Calculated properties

Task: estimate the DFT-r2SCAN result for a C interstitial (C_i) in cobalt gallium boride Co10GaB3 in Fm-3m.
Answer: change in total magnetic moment of the cell on adding one C atom -1.33 μ_B

Q: What does r²SCANh give for Sn7VO16 in Immm?
A: The computed bandgap energy is 2.42 eV.

Q: What does DFT-r2SCAN give for Hf4TaN4 in I4/m?
A: The bulk modulus is 263 GPa.

Q: What does DFT-r2SCAN give for the magnesium scandium aluminum oxide MgScAlO4 in R3m?
A: The modulus of elasticity in shear is 81 GPa and the elastic modulus is 211 GPa.

Q: What does DFT-r2SCAN give for the (112) surface of Ca2In in Pnma?
A: The surface energy is 0.70 J/m2.

Task: estimate the r²SCANh result for Ag8GaAs7Se16 in P-1.
Answer: computed bandgap energy 1.09 eV

Q: What does r²SCANh give for Be8Sn7GeAs16 in I-4?
A: The average volume per atom is 21.8 Å³/atom.

Q: What does r²SCAN+rVV10 give for CdCu2SiTe2S2 in C2?
A: The net magnetic moment μ is 0.00 Bohr magnetons per atom.